{"formula": "CdCuTiZn", "sg": "Pmmm", "xc": "HSE", "average volume per atom [A^3/atom]": 16.0}